{"compound": "Sc3NbN4", "space_group": "R-3m", "method": "r2SCAN", "average volume per atom [Å^3/atom]": 11.0}
{"compound": "MoBO₃", "space_group": "R3̄c", "method": "r2SCAN", "average volume per atom [Å^3/atom]": 10.0}
{"compound": "Mg₂CoSe₃", "space_group": "Pmmn", "method": "r2SCAN+rVV10", "average volume per atom [Å^3/atom]": 20.0}
{"compound": "Sc3N", "space_group": "P-3m1", "method": "r2SCAN", "average volume per atom [Å^3/atom]": 18.0}